orthorhombic HfO2 in Pmn21, (100) face, film 5.1 angstroms in thickness by r2SCAN => surface energy 2.1 J/m2